DFT results

With r2SCAN meta-GGA, we obtain for tetragonal WO3 (P4/nmm, no. 129) a polycrystalline transverse sound velocity of 3.814 km s⁻¹ and a θ_D from the mean sound velocity of 523.6 K. Measurements on WO3 (phase not stated) find a Debye temperature of 380 K (1 to 55 K, calorimetric, heat capacity).

Calculations on the (3 1 1) face of fluorite PaO2 (thickness t = 8.1 Å) with MS-PBEl (remark: doubtful: it includes the strain energy of another functional's geometry) yield a surface energy γ of 1.64 J m-2.